Calculations on the gas-phase dissociation AlMe2Et⁻ → AlMe2⁻ + C2H5 with ωB97M-V//ωB97X-D3(BJ) (remark: not checked against measurements; the ion is at best metastable) yield a ΔE of dissociation at 0 K of 2.27 eV. Calculations on Gd-doped tetragonal (P42/nmc) ZrO2 with Gd on 18.8% of cation sites and compensating vacancies on 4.69% of O sites (fully relaxed, single Zr26Gd6O61 SQS) with r2SCAN (remark: not checked against measurements; the tetragonal cell is distorted, and is tetragonal only on average; nearer to cubic than to tetragonal) yield a mean optical dielectric constant of 4.87. With PBE0-D3(BJ)//ωB97X-D3(BJ), we obtain for the gas-phase dissociative ionization e⁻ + NiPr2 → NiPr⁺ (rearranged) + iPr + 2 e⁻ (parent molecule: diisopropylaminyl radical) (remark: not checked against measurements) a thermochemical threshold at 0 K of 9.32 eV. Calculations on a free pair of neutral titanium and yttrium atoms (best candidate found for the electronic ground state) with scalar-relativistic r²SCAN yield a HOMO level at 0.25 Å separation of -3.41 eV, a HOMO level at 0.3 Å separation of -4.36 eV, a HOMO level at 0.35 Å separation of -4.67 eV, a HOMO level at 0.4 Å separation of -4.51 eV, a HOMO level at 0.45 Å separation of -4.24 eV and a HOMO level at 0.5 Å separation of -3.71 eV.